DFT results

RbLiCaTe2 in I-4m2
functional: DFT-r2SCAN
effective mass of electrons: 0.59 m0

CoGaOsTi in F4̄3m
functional: SevenNet-0 (machine-learned potential)
lowest optical-branch frequency at the BZ center (negative for an imaginary mode): 85.46 1/cm

CoFe₂ in I4/mmm, at 4 GPa
functional: DFT-PBEsol
V/N: 11 A^3/atom

RuSe₂ in C2/m
functional: HSE06+D3(BJ)
remark: doubtful: the gap is so narrow that the bands may be crossed or inverted
calculated VBM–CBM gap: 0.1 eV
expt.: RuSe2 (Pa-3): band gap = 0.9 eV